DFT results

r²SCAN predicts that the (132) facet of Ca13Rh2 intermetallic [P-1, triclinic] (Ca13Rh2-terminated, with Ca13Rh2 beneath) has a direction-averaged surface stress (tensile positive) of 0.3 N/m.

r²SCAN predicts that the (100) facet of YCoGa5 intermetallic [P4/mmm, tetragonal] (terminated by a half-occupied layer of Ga, with YCoGa2 beneath) has a direction-averaged surface stress (tensile positive) of 1.7 N/m.

r²SCAN gives the (101) facet of magnesium nickel oxide MgNi2O4 [I4_1/a, tetragonal] (terminated by a half-occupied layer of Ni, with Mg beneath) a direction-averaged surface stress (tensile positive) of -0.3 N/m.

r²SCAN gives the (110) surface of ZrS [P4/nmm] (ending in ZrS over ZrS) a direction-averaged surface stress (tensile positive) of 2.9 N/m.

r2SCAN+rVV10 predicts that the (11-1) surface of Ba5CrN5 [C2/m] (ending in N over 2 Ba) has a direction-averaged surface stress (tensile positive) of 0.3 N/m.

r²SCAN gives the (10-10) surface of Ba6Pd2Ag [P-31m] (ending in half a plane of Ba2Ag over Ba2Pd) a direction-averaged surface stress (tensile positive) of 0.1 N/m.

r²SCAN predicts that the (001) facet of YPdSn intermetallic [Pnma, orthorhombic] (PdSn-terminated, with Y beneath) has a direction-averaged surface stress (tensile positive) of 1.5 N/m.

r²SCAN predicts that the (100) surface of CaRhBN [P4/nmm] (ending in CaRhBN over CaRhBN) has a direction-averaged surface stress (tensile positive) of 1.6 N/m.

r2SCAN+rVV10 predicts that the (10-11) surface of SrZn2Sb2 [P-3m1] (ending in Zn over Sb) has a direction-averaged surface stress (tensile positive) of 0.1 N/m.

r²SCAN gives ZrGa2-type Al2Ti(010) (Al-terminated, with Ti beneath) a direction-averaged surface stress (tensile positive) of 2.3 N/m.

r²SCAN predicts that the (10-11) facet of LaY2Ni9 intermetallic [R-3m, rhombohedral] (terminated by a half-occupied layer of La, with Ni beneath) has a direction-averaged surface stress (tensile positive) of 2.7 N/m.

r²SCAN gives AgAsS(100) [Pnma, orthorhombic] (Ag-terminated, with S beneath) a direction-averaged surface stress (tensile positive) of -0.1 N/m.

r2SCAN+rVV10 predicts that C6H2Cl4InN2S4(010) [Cmcm, orthorhombic] (terminated by 2 N, with 4 S and 2 Cl beneath) has a direction-averaged surface stress (tensile positive) of 0.0 N/m.

r²SCAN predicts that the (103) facet of zirconium niobium carbide ZrNb2C3 [Immm, orthorhombic] (ZrNb2C3-terminated, with ZrNb2C3 beneath) has a direction-averaged surface stress (tensile positive) of 3.0 N/m.

r2SCAN+rVV10 predicts that AsGe2Te4(001) [C2/m, monoclinic] (Te-terminated, with Ge beneath) has a direction-averaged surface stress (tensile positive) of 0.9 N/m.

r²SCAN gives the (11-22) surface of low-temperature phase MnBi [P63/mmc] (ending in half a plane of Mn over Bi) a direction-averaged surface stress (tensile positive) of 0.0 N/m.

r²SCAN gives the (010) facet of Y3Rh intermetallic [Pnma, orthorhombic] (Y-terminated, with YRh beneath) a direction-averaged surface stress (tensile positive) of 0.5 N/m.

r²SCAN predicts that the (001) facet of palladium selenide Pd3Se [Cmcm, orthorhombic] (terminated by a half-occupied layer of Pd, with Pd2Se beneath) has a direction-averaged surface stress (tensile positive) of 1.4 N/m.

r²SCAN predicts that the (101) surface of Ta2Co [I4/mcm] (ending in Ta over Co) has a direction-averaged surface stress (tensile positive) of 2.6 N/m.

r2SCAN+rVV10 predicts that the (0001) surface of BiInS2 [R-3m] (ending in half a plane of Bi over S) has a direction-averaged surface stress (tensile positive) of -0.5 N/m.

r²SCAN gives the (10-12) facet of zirconium iron germanide Zr2Fe3Ge [P6_3/mmc, hexagonal] (Zr-terminated, with 2 Fe, Zr and Fe beneath) a direction-averaged surface stress (tensile positive) of 1.2 N/m.

r²SCAN predicts that the (001) surface of CuBS2 [P21] (ending in CuS over B) has a direction-averaged surface stress (tensile positive) of 0.5 N/m.

r²SCAN predicts that the (100) facet of MgNi2Sn2 intermetallic [Pmmn, orthorhombic] (MgNi2Sn2-terminated, with MgNi2Sn2 beneath) has a direction-averaged surface stress (tensile positive) of 2.3 N/m.

r²SCAN predicts that the (101) facet of Pt8Al21 intermetallic [I4_1/a, tetragonal] (Al-terminated, with PtAl2 beneath) has a direction-averaged surface stress (tensile positive) of 1.9 N/m.